Simulation summary

| Formula | Case | Theory | Remark | ⁶⁷Zn NQCC (C_Q) [MHz] | Asymmetry ηQ of the quadrupole coupling tensor |
|---|---|---|---|---|---|
| amorphous InGaZnO4 (a-InGaZnO4) | Zn atom (bonded to 4 O; 3.32 Å from the defect) at an O vacancy holding one H (charge -1; as H on metal; the missing O was bonded to 1 In, 1 Ga and 1 Zn; nearest metals Ga at 1.4 Å, In at 1.7 Å, Zn at 2.2 Å, Zn at 3.3 Å and In at 3.5 Å) | r2SCAN meta-GGA | such values missed their lab check; a learned potential made the glass; metals trap two of the electrons, and in HSE06 such forms are almost never as stable as charge +1; the sign means little, as η is near 1 | -15.7 | 0.94 |